Calculated properties

Task: estimate the HSE06 result for Cs₂CaF₄ in I4/mmm.
Answer: unit-cell parameter a 4.524 Å, lattice constant c 14.97 Å, mass density 4.138 g/cm³, nearest-neighbor distance averaged over all atoms 2.470 Å and shortest interatomic distance 2.261 Å

Task: estimate the r2SCAN result for Pt incorporated on the Ru sublattice in Ru₂Al₃ in I4/mmm (substituted fraction x = 1/10).
Answer: unit-cell parameter a 3.073 Å, lattice constant c 14.37 Å, avg. dopant–NN distance (14 neighbors) 2.804 Å and volumetric strain based on volume per atom 0.427 %

Task: estimate the r2SCAN result for Hf₆GaBi₂ in P-62m.
Answer: unit-cell parameter a 7.595 Å, lattice constant c 3.953 Å, mass density 13.11 g/cm³, nearest-neighbor distance averaged over all atoms 2.836 Å and average distance from Hf to its 11 nearest neighbors 3.143 Å

Q: What does r2SCAN give for Ni incorporated on the Cr sublattice in Mo₂CrMn₃ in R-3m (substituted fraction x = 1/4)?
A: The unit-cell parameter a is 4.700 Å, the lattice constant c is 11.54 Å, the avg. dopant–NN distance (6 neighbors) is 2.379 Å and the volumetric strain based on volume per atom is -0.461 %.

Task: estimate the r2SCAN+D3(BJ) result for PtTa2S2Se4 in C2/m.
Answer: unit-cell parameter a 12.36 Å, lattice parameter b 3.336 Å, lattice constant c 10.15 Å, mass density 8.193 g/cm³, nearest-neighbor distance averaged over all atoms 2.455 Å and angle β between the conventional lattice vectors a and c 114.8 °

Task: estimate the r2SCAN result for Si substituting for Ga (site 3 of 6) in Ga6PAs5 in Pm (1 in 12).
Answer: unit-cell parameter a 6.912 Å, lattice parameter b 3.993 Å, lattice constant c 9.725 Å, avg. dopant–NN distance (4 neighbors) 2.372 Å and volumetric strain based on volume per atom 0.266 %

Task: estimate the PBEsol result for Mn incorporated on the Fe sublattice in FePd₂Au in P4/mmm (substituted fraction x = 1/8).
Answer: unit-cell parameter a 2.773 Å, lattice constant c 7.577 Å, avg. dopant–NN distance (12 neighbors) 2.683 Å and volumetric strain based on volume per atom 0.361 %

Task: estimate the r2SCAN result for La₃Ni₇Cu₂ in C2/m.
Answer: unit-cell parameter a 8.786 Å, lattice parameter b 5.077 Å and lattice constant c 8.749 Å